According to DD-PBE0 on HSE06 geometries, Mn on Ga's site next to Si on Ga's site in wurtzite GaN (space group P63mc) (charge +1, spin 2, about Cs symmetry, nucleus: Ga with 4 N at 1.94 to 1.95 Å, 3.2 Å from the atom with the most spin, mean of 2 alike) has a Voronoi atomic spin population ρ of 0.011 electrons.

According to r2SCAN meta-GGA, self-trapped holes (a peroxide at charge +2) in amorphous In-Ga oxide (In:Ga = 1:5) (on atoms within a few Å of a VBM O site, before relaxation bonded to Ga at 1.77 Å, Ga at 1.78 Å) (remark: a learned potential made the glass; not checked against measurements, and a related check on crystals missed; a single hole may be bound too weakly; one site in one model) has a (+/2+) level's depth below the conduction band minimum of 1.73 eV, a (0/+) level's depth below the conduction band minimum of 1.87 eV, a (+/2+) level relative to the valence band maximum of 0.26 eV and a (0/+) level relative to the valence band maximum of 0.12 eV.

According to LAK on r2SCAN geometries, an In atom (bonded to 6 O at 2.07 to 2.29 Å) in amorphous InGaZnO_x (In/Ga/Zn molar ratio 5/1/3) (melt-quench model no. 5, without defects) (remark: such values missed their lab check, which had only other elements; a learned potential made the glass) has a C_Q(¹¹⁵In) of -223 MHz.

At the r2SCAN meta-GGA level, an O atom (neighbours Ga at 1.94 Å (which has 4 O), Zn at 2.06 Å (4 O), In at 2.20 Å (5 O), In at 2.40 Å (5 O); 2.63 Å from the defect) at an O vacancy (charge +2; the missing O was bonded to 3 In; nearest metals In at 2.2 Å, In at 2.5 Å, In at 3.1 Å, Ga at 3.5 Å and In at 3.5 Å) in amorphous InGaZnO_x (In/Ga/Zn molar ratio 3/1/1) (remark: such values missed their lab check; a learned potential made the glass; the sign means little, as η is near 1) shows a ¹⁷O C_Q of 3.46 MHz and a quadrupolar asymmetry of 0.90.

According to LDA + Kubo-Greenwood on PBEsol geometries, the amorphous phase of Ir$_{50}$Ti$_{50}$ (prepared by melt quenching, static atoms) (remark: the same calculation in r2SCAN missed its lab check on glasses; a learned potential made the glass) has a residual dc resistivity of 183 uOhm cm.

At the RPBE level, an O dangling bond (backed by three Hf) near the interface of amorphous HfO2 on monolayer WS2 (1.8 Å into the amorphous HfO2 from interface 1, total charge 0, reaction: O-H + H′2 → O-H′ + HH′) (remark: one path at one site in one model; an end point may not be fully relaxed; more than one step, with one saddle converged; not checked against measurements) shows an energy of the transition state with respect to a lone neutral passivated site and a free H$_{2}$ molecule of 1.51 eV.

According to r2SCAN+rVV10, a bilayer of H-MoSTe (S-Mo-Te from the bottom) with its upper layer shifted 5/6 of the cell's long diagonal from AbA AbA stacking (sites lettered from the bottom, anions in capitals, AbA BcB is at 1/3) (remark: not checked against measurements; rough, as the gap is nearly or fully closed) has an energy difference ΔE with respect to the AbA BcB stacking order of 55.05 meV per unit cell, a perpendicular distance between facing atomic planes of neighbouring layers of 3.673 Å and a ΔV (top vacuum − bottom vacuum) of 2609.1 mV.

At the G0W0@ωB97X-D3(BJ)//ωB97X-D3(BJ) level, gaseous SiF2(OSiMe3) (name: difluoro(trimethylsiloxo)silicon) (remark: not checked against measurements) shows a binding energy of occupied level 1, counted from the highest, with levels of like energy grouped of 9.5 eV, a binding energy of occupied level 2, counted from the highest, with levels of like energy grouped of 11.2 eV, a binding energy of occupied level 3, counted from the highest, with levels of like energy grouped of 13.3 eV, a binding energy of occupied level 4, counted from the highest, with levels of like energy grouped of 13.9 eV, a binding energy of occupied level 5, counted from the highest, with levels of like energy grouped of 14.1 eV and a binding energy of occupied level 6, counted from the highest, with levels of like energy grouped of 14.4 eV.

According to r2SCAN+rVV10, Hf(NMe2)4 adsorbed on bare anatase TiO2(001) (adsorbed without dissociation, 0.78/nm²) (remark: the real surface's reconstruction is left out; the surface is metastable, as it has a lower form; at best metastable, as a reacted form is lower in r2SCAN+rVV10; a bond of the surface opens) has a surface preparation energy (distortion to the adsorption geometry) of 2.74 eV, an adsorbate deformation energy of 3.66 eV, an interaction energy of adsorbate and substrate frozen in their adsorbed geometries of -11.13 eV and a dispersion component of the adsorption energy from the nonlocal correlation functional of -0.91 eV.

At the HSE06 ΔSCF on r2SCAN geometries level, an O atom (neighbours In at 2.12 Å (which has 6 O), In at 2.19 Å (5 O), In at 2.23 Å (6 O), In at 2.23 Å (5 O); 2.9 Å from the defect) at an O vacancy holding one H (charge +1; as H on metal; the missing O was bonded to 3 In; nearest metals In at 2.0 Å, In at 2.0 Å, In at 2.2 Å, Zn at 3.3 Å and In at 3.6 Å) in indium zinc oxide (amorphous, 5 In per 1 Zn) (remark: not checked against measurements; a learned potential made the glass; without the cell's charged background, about 0.2 eV higher per unit of positive charge) shows an O 1s core-level binding energy shift relative to the O average in the defect-free film of 0.25 eV.

According to r2SCAN meta-GGA, zirconium-doped InP (F-43m) with a dopant concentration of 6.1×10²⁰ atoms/cm³ (3.12% of the indium replaced) (neutral dopants repeated periodically, r2SCAN-rVV10 lattice constants of the undoped host, site symmetry -42m, SOC neglected) (remark: not checked against measurements; another form is close in energy, and other methods may prefer it; dopant states pin the Fermi level, so the carrier count is an estimate) has an E$_{F}$ relative to the CB edge (undoped host, rigid bands, equal number of added electrons) of 0.197 eV and a Fermi-level DOS of the undoped crystal in the rigid-band approximation (RBA) at the same electron density n of 1.2e+20 per eV per cm³.

At the r2SCAN meta-GGA level, an O atom (bonded to 1 In and 3 Zn; to 4 Zn without the defect; 2.21 Å from the defect) at an O vacancy (charge +2; the missing O was bonded to 4 Zn; nearest metals Zn at 2.2 Å, Zn at 2.2 Å, Zn at 2.3 Å, Zn at 2.6 Å and In at 2.9 Å) in indium zinc oxide (amorphous, 1 In per 5 Zn) (remark: not checked against measurements; a learned potential made the glass; without the cell's charged background, about 0.2 eV higher per unit of positive charge; with the core hole its sign may differ) shows an initial-state O 1s core-level shift (CLS) from the mean O binding energy in the defect-free film of 0.21 eV and an initial-state chemical shift of the O 1s XPS binding energy from the same atom's defect-free value of 0.14 eV.